At the DFT-r2SCAN level, an O atom (bonded to 1 In and 2 Ga; 2.80 Å from the defect) at an O vacancy (charge +2; the missing O was bonded to 2 In and 1 Ga; nearest metals Ga at 2.1 Å, In at 2.5 Å, In at 2.5 Å, Ga at 2.6 Å and Ga at 3.3 Å) in am-InGaZnO4 (remark: such values missed their lab check; a learned potential made the glass) shows a C_Q (e²qQ/h) of ¹⁷O of 5.51 MHz and an asymmetry η_Q of the quadrupole coupling tensor of 0.20.

At the HSE06 on r2SCAN geometries level, an O atom (bonded to 4 Zn; 2.62 Å from the defect) at interstitial H (charge -1; as H on metal; nearest metals Zn at 1.7 Å, In at 1.9 Å, Zn at 2.5 Å, Zn at 3.2 Å and In at 3.3 Å) in amorphous oxide of In and Zn in the atomic ratio 1:1 (remark: such values missed their lab check; a learned potential made the glass; usually not the lowest form at this charge) shows a C_Q (e²qQ/h) of ¹⁷O of 1.96 MHz.